Calculated properties

formula  symmetry  theory  formation energy per atom [eV/atom]  lab value
Li₅Sc₄TiIr₄TlSn₅  I4̄  r²SCANh  -0.75  -
CsNdCuTe₃  Cmc2₁  optB86b-vdW  -0.95  -
Re6CN  P-6m2  r²SCAN  -0.09  -
silver gallium oxide (AgGaO₂)  Pna2₁  HSE06  -1.24  -
ScIr₃B  P6₃/mmc  r²SCAN  -0.51  -
Cs₂RbBi₂NbV₂O₁₂  C2/c  PBEsol  -2.15  -
ScZrN₂  P3̄m1  r²SCAN  -2.08  -
AgCuO₂  P6₃/mmc  r²SCAN+U  -0.50  -
AgSe  R3̄m  r²SCAN+D4  0.01  -
CdSn₂TeO₈  C2/c  r²SCAN  -1.50  -
Ba₃Cu₃Ge₂₀  Pm3̄n  r²SCAN+rVV10  -0.19  -
PtGeTe  Pca2₁  r²SCAN+rVV10  -0.50  -
FeCo3  P63/mmc  r²SCAN  0.06  -
MgAlPS  P3m1  HSE06  -1.11  -
HfGe2N4  P-3m1  r²SCAN  -0.67  -
Sr3Ca2ZrIr  P4/nmm  PBEsol  -0.22  -
KAgTa₂Si₄O₁₄  P2₁  r²SCAN  -2.82  -
ZnGe2O2N2  R-3m  HSE06+D3  -0.90  -
RbGaSi₇P₂  P2₁/m  HSE06  -0.18  -
Sb(BO₃)(TeO₃)  P2₁  r²SCAN+rVV10  -1.66  -
LuTaP2  P63/mmc  r²SCAN  -1.24  -
titanium dibromide (TiBr₂)  P6₃/mmc  optB86b-vdW  -1.18  TiBr2 (P-3m1): formation enthalpy -95 kcal/mol (298 K)
CaSb₂S₄  C2/m  r²SCAN+rVV10  -0.90  -
ordered Hg₀.₅Zn₀.₅Sb  P2₁/c  r²SCAN  0.00  -